r²SCAN+U run on Fe2VO3F3 (space group P1) finished: largest atomic magnetic moment = 3.79 μ_B, μ_0M_s = 0.00 T, energetic preference for ferromagnetism over the lowest-lying alternative ordering = -71 meV per magnetic atom
PBE+U run on Mg3Ni4O8 (space group R-3m) finished: largest atomic magnetic moment = 1.71 μ_B, μ_0M_s = 0.00 T, energetic preference for ferromagnetism over the lowest-lying alternative ordering = -3 meV per magnetic atom
r²SCAN run on CsCoFeO4 (space group P312) finished: largest atomic magnetic moment = 3.25 μ_B, μ_0M_s = 0.00 T, energetic preference for ferromagnetism over the lowest-lying alternative ordering = -687 meV per magnetic atom
PBE run on cubic K2MoCl6 (space group Fm-3m, no. 225) finished: largest atomic magnetic moment = 1.34 μ_B, μ_0M_s = 0.09 T, magnitude of the spin polarization at the Fermi level = 100 %, energetic preference for ferromagnetism over the lowest-lying alternative ordering = 32 meV per magnetic atom
r²SCAN+rVV10 run on tetragonal NbNI (space group P4/nmm, no. 129) finished: largest atomic magnetic moment = 0.31 μ_B, μ_0M_s = 0.00 T, energetic preference for ferromagnetism over the lowest-lying alternative ordering = -22 meV per magnetic atom
r²SCAN+rVV10 run on monoclinic VS4 (space group C2/c, no. 15) finished: largest atomic magnetic moment = 1.00 μ_B, μ_0M_s = 0.00 T, energetic preference for ferromagnetism over the lowest-lying alternative ordering = -137 meV per magnetic atom
r²SCAN+U run on LiFeO2 (space group Pna21) finished: largest atomic magnetic moment = 3.71 μ_B, μ_0M_s = 0.00 T, energetic preference for ferromagnetism over the lowest-lying alternative ordering = -252.1 meV per magnetic atom; vs observed: LiFeO2 (tetragonal, I41/amd): ordered moment 4.5 μB (for Fe, 77 K)
r²SCAN+U run on cubic Cs2HgMnF6 (space group Fm-3m, no. 225) finished: largest atomic magnetic moment = 4.22 μ_B, μ_0M_s = 0.00 T, energetic preference for ferromagnetism over the lowest-lying alternative ordering = -16 meV per magnetic atom
r²SCAN run on orthorhombic GdRh5H4 (space group Cccm, no. 66) finished: largest atomic magnetic moment = 6.95 μ_B, μ_0M_s = 0.74 T, magnitude of the spin polarization at the Fermi level = 1 %, energetic preference for ferromagnetism over the lowest-lying alternative ordering = 2 meV per magnetic atom
r²SCAN run on rhombohedral Ni9O8Cl2 (space group R-3m, no. 166) (remark: the magnetic order is undecided) finished: largest atomic magnetic moment = 1.58 μ_B, μ_0M_s = 0.12 T, energetic preference for ferromagnetism over the lowest-lying alternative ordering = -140 meV per magnetic atom
r²SCAN+rVV10 run on MnThTe3 (space group Cmcm) finished: largest atomic magnetic moment = 4.36 μ_B, μ_0M_s = 0.00 T, energetic preference for ferromagnetism over the lowest-lying alternative ordering = -20 meV per magnetic atom
PBE run on U7Pb2B10 (space group P-3m1) finished: largest atomic magnetic moment = 1.83 μ_B, μ_0M_s = 0.08 T, magnitude of the spin polarization at the Fermi level = 10 %, energetic preference for ferromagnetism over the lowest-lying alternative ordering = 0.0 meV per magnetic atom
r²SCAN run on cubic La12Co6In (space group Im-3, no. 204) (remark: the magnetic order is undecided) finished: largest atomic magnetic moment = 0.98 μ_B, μ_0M_s = 0.01 T, magnitude of the spin polarization at the Fermi level = 6 %, energetic preference for ferromagnetism over the lowest-lying alternative ordering = -17 meV per magnetic atom
r²SCAN run on tetragonal V2IrB2 (space group P4/mbm, no. 127) finished: largest atomic magnetic moment = 0.27 μ_B, μ_0M_s = 0.15 T, magnitude of the spin polarization at the Fermi level = 62 %, energetic preference for ferromagnetism over the lowest-lying alternative ordering = 1 meV per magnetic atom
r²SCAN run on NaLiCoN (space group Pmmm) finished: largest atomic magnetic moment = 1.40 μ_B, μ_0M_s = 0.00 T, energetic preference for ferromagnetism over the lowest-lying alternative ordering = -360 meV per magnetic atom
r²SCAN run on Ni2GeO4 (space group Fd-3m) finished: largest atomic magnetic moment = 1.65 μ_B, μ_0M_s = 0.00 T, energetic preference for ferromagnetism over the lowest-lying alternative ordering = -4.7 meV per magnetic atom; vs observed: ordered moment 2.2 μB (cubic, for Ni, 4.2 K)
r²SCAN run on tetragonal TlCuMnS2 (space group P4/nmm, no. 129) finished: largest atomic magnetic moment = 3.81 μ_B, μ_0M_s = 0.00 T, magnitude of the spin polarization at the Fermi level = 0.0 %, energetic preference for ferromagnetism over the lowest-lying alternative ordering = -476 meV per magnetic atom
r²SCAN+U run on VO2 (space group I4/m) finished: largest atomic magnetic moment = 0.80 μ_B, μ_0M_s = 0.32 T, energetic preference for ferromagnetism over the lowest-lying alternative ordering = 8 meV per magnetic atom
r²SCAN+U+rVV10 run on Mo3O3Cl11 (space group P1) (remark: the magnetic order is undecided) finished: largest atomic magnetic moment = 0.39 μ_B, μ_0M_s = 0.03 T, energetic preference for ferromagnetism over the lowest-lying alternative ordering = 0.0 meV per magnetic atom
PBE run on LiMn6Ge4Si2 (space group P6/mmm) finished: largest atomic magnetic moment = 2.05 μ_B, μ_0M_s = 0.80 T, magnitude of the spin polarization at the Fermi level = 33 %, energetic preference for ferromagnetism over the lowest-lying alternative ordering = 22 meV per magnetic atom
r²SCAN+U run on Rb2CrF4 (space group P4/mmm) finished: largest atomic magnetic moment = 2.88 μ_B, μ_0M_s = 0.00 T, energetic preference for ferromagnetism over the lowest-lying alternative ordering = -90 meV per magnetic atom
r²SCAN+U run on trigonal Mg2Mn2Ta2O9 (space group P-3c1, no. 165) finished: largest atomic magnetic moment = 4.20 μ_B, μ_0M_s = 0.00 T, energetic preference for ferromagnetism over the lowest-lying alternative ordering = -30 meV per magnetic atom
r²SCAN run on NaLu3MnF12 (space group P3) (remark: the magnetic order is undecided) finished: largest atomic magnetic moment = 4.39 μ_B, μ_0M_s = 0.29 T, energetic preference for ferromagnetism over the lowest-lying alternative ordering = 0.0 meV per magnetic atom
r²SCAN run on EuZnSi (space group P63/mmc) finished: largest atomic magnetic moment = 6.80 μ_B, μ_0M_s = 1.24 T, magnitude of the spin polarization at the Fermi level = 93 %, energetic preference for ferromagnetism over the lowest-lying alternative ordering = 22 meV per magnetic atom